| Crystal | System | Functional | Remark | ²⁵Mg HFC principal component A_ii (smallest in magnitude) [MHz] | Magnesium-25 hyperfine interaction along the principal axis of second-strongest coupling [MHz] | ²⁵Mg HFC principal component A_ii (largest in magnitude) [MHz] |
|---|---|---|---|---|---|---|
| rock-salt magnesium oxide | N_{O}–N_{O} complex, charge -1, spin 1/2, about D2h symmetry, nucleus: Mg with 2 N at 2.09 to 2.10 Å and 4 O at 2.11 to 2.16 Å, 2.09 Å from the atom with the most spin, mean of 2 alike | HSE06 | the isotropic part lacks core polarization | 8.77 | 11.2 | 11.2 |